{"formula": "cubic Al", "sg": "Fm3̄m, cubic", "case": "cleavage fracture on a (111) plane decorated with Au_Al substitutional defects, gold sheet concentration 3.63/nm², equivalent to 1 in every 4 primitive planar cells, neutral supercell, split at an interlayer distance of 2.30 Å", "xc": "PBEsol on rescaled r2SCAN geometries", "remark": "not checked against measurements", "change in the work of rigid separation from the pure host value, per gold atom [eV]": -0.14, "peak cohesive stress in unrelaxed cleavage, approximated by the stress at r2SCAN's peak-stress opening [GPa]": 12.0, "peak traction change Δσ_max/σ_max,0 relative to the pure crystal (estimated at the r²SCAN peak opening) [%]": -1.2}
{"formula": "cubic Cu", "sg": "Fm3̄m, cubic", "case": "cleavage fracture on a (111) plane decorated with Au_Cu substitutional defects, gold sheet concentration 4.52/nm², equivalent to 1 in every 4 primitive planar cells, neutral supercell, split at an interlayer distance of 2.06 Å", "xc": "r2SCAN+rVV10 on r2SCAN geometries", "remark": "not checked against measurements", "change in the work of rigid separation from the pure host value, per gold atom [eV]": -0.53, "peak cohesive stress in unrelaxed cleavage, approximated by the stress at r2SCAN's peak-stress opening [GPa]": 21.5, "peak traction change Δσ_max/σ_max,0 relative to the pure crystal (estimated at the r²SCAN peak opening) [%]": -10.6}